Calculated properties

Formula & Space group & Case & Method & Remark & Result \\
\hline
NbWRu2O8 & P2/m & (100) in-plane biaxial strain of -0.8% & PET-OMat-S (machine-learned potential) & doubtful: it relaxed to a cell whose proportions differ from the given one's by over 8% & energy difference ΔE with respect to the unstrained lattice 0.954 meV atom⁻¹; mean in-plane stress σ_∥ (positive = tensile) -1.736 GPa \\
Sb2S3 & R-3m & (0001) in-plane biaxial strain of +1.2% & PET-OMat-S+D3(BJ) (machine-learned potential) & - & energy difference ΔE with respect to the unstrained lattice 1.683 meV atom⁻¹; mean in-plane stress σ_∥ (positive = tensile) 0.945 GPa \\
NbWTe4 & Pmn21 & +1.2% biaxial strain in the (100) plane & PBE+D3(BJ) & doubtful & energy difference ΔE with respect to the unstrained lattice 2.677 meV atom⁻¹ \\
TaTe4 & P4/mcc & under biaxial strain of -3.6% in the (001) plane, other dimensions fixed & GGA-PBEsol & doubtful & energy difference ΔE with respect to the unstrained lattice 28.86 meV atom⁻¹ \\
wurtzite GaAs & - & (0001) in-plane biaxial strain of +1.2% & GGA-PBE & - & energy difference ΔE with respect to the unstrained lattice 3.096 meV atom⁻¹; mean in-plane stress σ_∥ (positive = tensile) 1.703 GPa \\
InGa2AsSb2 & I-4m2 & uniaxially strained by +0.5% along [100] & SevenNet-l3i5+D3(BJ) (machine-learned potential) & - & energy difference ΔE with respect to the unstrained lattice 0.105 meV atom⁻¹; axial stress under uniaxial loading (tensile positive) 0.232 GPa \\
HfGeSi4N8 & I-4 & +1% uniaxial strain along [001] & GGA-PBEsol & - & energy difference ΔE with respect to the unstrained lattice 0.276 meV atom⁻¹; axial stress under uniaxial loading (tensile positive) 0.926 GPa \\
Cu7Ni & Fm-3m & (001) in-plane biaxial strain of -2.4% & GFN1-xTB (tight binding) & - & energy difference ΔE with respect to the unstrained lattice 2.927 meV atom⁻¹; mean in-plane stress σ_∥ (positive = tensile) -1.725 GPa \\
InP & - & (001) in-plane biaxial strain of +2% & Vashishta (force field) & - & energy difference ΔE with respect to the unstrained lattice 5.754 meV atom⁻¹; mean in-plane stress σ_∥ (positive = tensile) 1.789 GPa \\
LiZr2NiIn & Cmmm & (001) in-plane biaxial strain of +0.5% & MACE-MPA-0 (machine-learned potential) & - & energy difference ΔE with respect to the unstrained lattice 0.183 meV atom⁻¹; mean in-plane stress σ_∥ (positive = tensile) 0.325 GPa \\
half-Heusler TaFeSb & - & (001) in-plane biaxial strain of -1% & PET-OMat-S (machine-learned potential) & - & energy difference ΔE with respect to the unstrained lattice 4.084 meV atom⁻¹; mean in-plane stress σ_∥ (positive = tensile) -3.745 GPa \\
TiTaNbC3 & Pm & shear strain of +1.5% between the [001] and [100] directions & SevenNet-l3i5 (machine-learned potential) & - & energy difference ΔE with respect to the unstrained lattice 1.704 meV atom⁻¹; σ_shear 3.305 GPa \\